First-principles data

HCN* → CN* + H* step on an Ir(111) surface pre-dosed with 6.8 CN per nm², cell cross-section 1.03 nm^2
functional: optB88-vdW//rev-vdW-DF2
remark: the same calculation in rev-vdW-DF2 missed its lab check on clean surfaces' barriers; the layer rearranges into a higher form than its reference, and a lower one may exist; the barrier may be too high, as the path starts above the reactants' lowest state; the search may have missed a lower arrangement of the layer
reverse activation energy relative to the separately adsorbed products: 0.54 eV

hydroxylated monoclinic HfO2(-111) slab carrying 2.3 bridging and 2.3 terminal OH groups per square nanometer, band of the O-H stretch of hydrogen-bonded OH bonded to two Hf (3 modes per cell) at the reacting site before the step O-H* + TiCl4 → O-TiCl3* + HCl, supercell cross-section 1.3 nm²
functional: GGA-PBEsol
remark: such values missed their lab check in r2SCAN+rVV10
ω_harm (intensity-weighted mean): 2681 1/cm

aqueous-phase ligand substitution [CuBr(H2O)3] + Br⁻ → [CuBr2]⁻ + 3 H2O
functional: r2SCAN-D4/SMD//B3LYP-D4 with 12 explicit outer waters
remark: the same calculation in ωB97M-V/SMD missed its lab check; the method's mean absolute error on like measurements is 2.9 log units
binding constant expressed as log10 K at 25 °C: 2.9

hydroxylated m-ZrO2(001) surface with 7.5 nm⁻² of bridging OH, reaction O-Ta(NMe2)4* + H2O → O-Ta(NMe2)3(OH)* + HNMe2 (co-reactant's ligand exchange; following O-H* + Ta(NMe2)5 → O-Ta(NMe2)4* + HNMe2; the grafted Ta is bonded to two O of the surface), slab area 1.07 nm² per cell
functional: r2SCAN+rVV10
highest occupied level of the slab relative to the vacuum level before the reaction: -4.69 eV
lowest unoccupied orbital energy of the unreacted slab on the vacuum scale: -2.04 eV

alpha-quartz germanium oxide [P3_121, #152], Sc_Ge defect
functional: r2SCAN with HSE06 band edges
remark: a further charge may be stable; this method missed its lab check
most positive thermodynamically stable charge state: 3 e
lowest stable net charge: -1 e

amorphous SiO2 carrying 2.1 O-bound trimethylsilyl groups and 2.1 OH on each square nanometer, etch step (*O)3Si(OSi(CH3)3) + H2O(g) → (*O)3Si(OH) + Si(CH3)3(OH)(g) (H2O replacing OSi(CH3)3), Si site with initial Si-O bond lengths of 1.59, 1.61, 1.65 and 1.65 Å, cleavage of the 1.59 Å bond, 1.45 nm² surface cell
functional: transition-state theory on HSE06-D3(BJ)//r2SCAN+rVV10 with a ωB97M-V cluster correction
remark: r2SCAN+rVV10 missed its lab check on barriers; one patch of a glass that a learned potential made; one site of one small amorphous model
decadic logarithm of the barrier-crossing frequency per vacant site in s⁻¹ from the gas at 1 Torr and 25 °C: -14.2
decadic logarithm of the barrier-crossing frequency per vacant site in s⁻¹ from the gas at 1 Torr and 250 °C: -7.3
decadic logarithm of the barrier-crossing frequency per vacant site in s⁻¹ from the gas at 1 Torr and 600 °C: -3.5
log base 10 of the per-second reaction rate constant of the adsorbed species at 25 °C: -8.7
log base 10 of the per-second reaction rate constant of the adsorbed species at 250 °C: -0.1
log base 10 of the per-second reaction rate constant of the adsorbed species at 600 °C: 4.5

amorphous InGaZnO4 with a low mass density of 4.75 g cm⁻³, O atom (bonded to 1 In, 1 Ga and 2 Zn; 3.11 Å from the defect) at an O vacancy (charge +2; the missing O was bonded to 1 In, 1 Ga and 2 Zn; nearest metals Zn at 1.9 Å, Ga at 2.2 Å, In at 2.6 Å, Zn at 2.7 Å and Zn at 3.0 Å)
functional: LAK on r2SCAN geometries
remark: such values missed their lab check; a learned potential made the glass; includes a lasting rearrangement of the glass
¹⁷O quadrupolar coupling constant C_Q: 3.58 MHz

reaction in which H2O2 oxidizes the Si-Si bond of the silicon model cluster SiH(SiH3)2-SiH3 in water, microsolvated with 1 extra H2O, 1 mol·L⁻¹ etchant, oxidation in several steps
functional: r2SCAN-D4/SMD//B3LYP-D4
remark: this method missed its lab check; the change with temperature is unreliable
per-bond log10 TST rate (rate in s⁻¹) for 1 M etchant at T = 80 °C: -8.8

bare Ta(110), ordered monolayer of the phosphonic acid C18H39O3P (R-PO(OH)2 → RPO3* + H2, R = octadecyl), 3.72 molecules per nm², 2 per cell
functional: rev-vdW-DF2
number of gauche torsions along the tails, Ng: 0 per cell
mean number of surface anchoring bonds: 5 per molecule
average O–Ta bond length (molecule–surface): 2.25 Å

β-Si3N4(0001) with 6.0 NH2 and 6.0 NH per nm², band of the Mo-N stretch of N bonded to Mo and Si (mixed with the Si-N stretch of N bonded to Mo and Si; twist of NH2 bonded to two Si; one mode per cell) at the reacting site after the step N-MoF5* + NH3 → N-MoF4(NH2)* + HF (earlier: MoF6 binds at N-H and loses F as HF; one surface proton had also moved), 1.5 nm² cell
functional: r2SCAN+rVV10
remark: such values missed their lab check in r2SCAN+rVV10; the product may have lower forms
ω_harm: 1091 1/cm

Si0.5Ge0.5(100)-(2×1):Cl with one Cl per dimer atom, surface Si atom (bonded to Cl and 2 Ge, and to O of the adsorbate; 1.7 Å below the adsorbate-free surface's top heavy atom) beside adsorbed atomic O, surface concentration Γ = 0.82 nm⁻²
functional: HSE06 ΔSCF on r2SCAN+rVV10 geometries
remark: one random arrangement of the alloy; a bond of the surface opens
Si 2p3/2 binding energy (referenced to the vacuum level of the adsorbate-free surface, calibrated to one measured line): 106.99 eV
Si 2p3/2 BE shift from the substrate signal: 1.56 eV

third transition state in the aqueous cleavage of the Ge-O bond of Ge(OH)3-OSiH3 (a cluster model of SiGe's oxide) by HF, no further explicit waters, etchant at 1 mol/L, associative path; at this point: Ge-O breaks
functional: B3LYP-D4/C-PCM
Ge(central)–O(leaving) bond length: 2.783 Å
absolute value of the imaginary frequency: 68 1/cm

transition state for the gas-phase ligand-exchange reaction TaI5 + SiCl4 → TaClI4 + SiCl3I, on the singlet potential energy surface
functional: ωB97X-D3(BJ)
absolute value of the imaginary frequency: 61 1/cm
sum of Hirshfeld charges on the atoms of the first reactant: 0.10 e

β-Ga2O3 [C2/m], Pb on Ga's site, on the Ga site with 6 O neighbours at a mean 2.00 Å, net spin 0 μB at charge +1 and 1 μB at charge 0
functional: r²SCAN
remark: one charge is never the lowest (negative U); the host also self-traps holes; from an extrapolated curve; such barriers missed their lab check, and real ones can be far lower
Marcus activation energy for hole capture by the defect in charge state 0: 0.48 eV

non-crystalline In–Ga–Zn oxide with [In]:[Ga]:[Zn] = 3:2:1, O atom (bonded to 2 In and 2 Zn; 3.54 Å from the defect) at an O vacancy holding one H (charge +1; as H on metal; the missing O was bonded to 1 In, 2 Ga and 1 Zn; nearest metals Ga at 1.9 Å, In at 2.4 Å, Zn at 2.5 Å, Ga at 2.6 Å and Ga at 3.5 Å)
functional: r²SCAN
remark: such values missed their lab check; a learned potential made the glass
¹⁷O quadrupolar coupling constant C_Q: 3.14 MHz
asymmetry parameter of the nuclear quadrupole interaction: 0.69

amorphous In-Zn-O with In:Zn = 5:1, O atom (bonded to 3 In and 1 Zn; 2.34 Å from the defect) at an O vacancy holding two H (charge +2; as one H on metal and a hydroxyl; the missing O was bonded to 3 In; nearest metals In at 2.0 Å, In at 2.1 Å, In at 2.3 Å, Zn at 3.4 Å and In at 3.6 Å)
functional: r²SCAN
remark: such values missed their lab check; a learned potential made the glass; the sign means little, as η is near 1
¹⁷O quadrupolar coupling constant C_Q: -1.06 MHz
asymmetry parameter of the nuclear quadrupole interaction: 0.94

alpha-Al2O3 [R-3c], Hf on Al's site next to Si on Al's site, charge +1, spin 1/2, about C3 symmetry, nucleus: Hf with 6 O at 2.04 to 2.07 Å, part of the defect, 2.7 Å from the atom with the most spin
functional: r2SCAN on HSE06 geometries
remark: this charge is never the stable one
spin density integrated over the atom's Voronoi cell: 0.119 electrons

non-crystalline In–Ga–Zn oxide with [In]:[Ga]:[Zn] = 4:1:1, O atom (bonded to 2 In and 2 Zn; 2.94 Å from the defect) at an O vacancy with one H 4.1 Å away (charge -1; as H on metal; the missing O was bonded to 3 In and 1 Ga; the metals nearest to the vacant site are In at 1.6 Å, In at 1.7 Å, In at 2.5 Å, In at 3.3 Å and In at 3.4 Å)
functional: HSE06 on r2SCAN geometries
remark: such values missed their lab check; a learned potential made the glass; it may ionize in a larger cell; metals trap two of the electrons, and in HSE06 such forms are almost never as stable as charge +1
¹⁷O quadrupolar coupling constant C_Q: -2.01 MHz

HfS2 (P-3m1) with N on 2.08% of the S sites (6.2×10²⁰ cm⁻³), bulk layered crystal, periodic array of neutral dopants, at the undoped r2SCAN+rVV10 lattice, no spin-orbit coupling
functional: TASK on r2SCAN+rVV10 geometries
remark: the same calculation in HSE06 missed its lab check
rigid-band c-axis hole optical mass of the dopant-free host at the same carrier concentration: 0.439 m₀
optical mass for E ⊥ c in the rigid-band model of the undoped crystal at matched hole density: 1.97 m₀

adsorbate-free Ru(0001), surface Ru atom (bonded to 9 Ru, and to N of the adsorbate; level with the adsorbate-free surface's top heavy atom; one of 2 alike) beside the adsorbed product of the step SiMe3(NMe2) → SiMe3* + NMe2*, surface concentration Γ = 0.99 nm⁻²
functional: r2SCAN on r2SCAN+rVV10 geometries
remark: the product may have lower forms
Bader charge on Ru in the ground state: 0.14 e
QTAIM charge of Ru in the presence of the core hole, including the hole's charge: -0.16 e

C dangling bond (backed by three Si, a C adatom over a second-layer C) with B in place of the C near the interface of SiO2 on the polar faces of 4H-SiC, 0.4 Å into the a-SiO2 from interface 1, (0001) Si face of 4H-SiC in contact with SiO2
functional: HSE
remark: one site in one model; one charge is only metastable; this method missed its lab check
Fermi level above the 4H-SiC VBM at which charge states 0 and -1 have equal formation energy: 3.92 eV

HfO2:La (Pca2₁, 6.25% cation-site substitution, 1.56% of O sites vacant for charge balance), (001) epitaxial film, biaxial strain of -1%, alloy modelled by one Hf30La2O63 SQS, spatially uniform switching by oxygen transit through the metal planes, via Pbcm
functional: HSE06 on r2SCAN+rVV10 geometries
calculated bandgap energy (at the transition state): 5.0 eV

lone Ni adatom on an octahedrally coordinated (1T) ZrS2 monolayer
functional: GGA-PBEsol
remark: the same calculation in r2SCAN+rVV10 missed its lab check on metal adatoms
E_ads (vs. isolated atom, negative = bound): -5.524 eV

amorphous In-Ga-O with In:Ga = 1:5, O atom (bonded to 3 Ga; 2.58 Å from the defect) at interstitial H (charge -1; as H on metal; nearest metals In at 1.8 Å, Ga at 2.5 Å, Ga at 2.7 Å, Ga at 2.9 Å and Ga at 3.0 Å)
functional: LAK on r2SCAN geometries
remark: such values missed their lab check; a learned potential made the glass; usually not the lowest form at this charge
¹⁷O quadrupolar coupling constant C_Q: 6.02 MHz